Simulation summary

ωB97M-V//r2SCAN+rVV10 predicts that the reaction [C5H9O2]* + HfCl4 → Cl* + [C5H9O2]HfCl3 at a full inhibitor layer of pivalic acid (bound by tBuCOOH + OH* → C5H9O2* + H2O; 2.8 per nm²) on OH-terminated amorphous SiO₂ (4.1 OH nm⁻²) (1.45 nm² periodic slab model) (remark: not checked against measurements; a higher saddle may lie on the way; one patch of a glass that a learned potential made; the slab has a lower form) has an ETS − E(separated reactants) of -0.01 eV and an ETS − EIS, with the adsorbed state as initial state (IS) of 1.33 eV.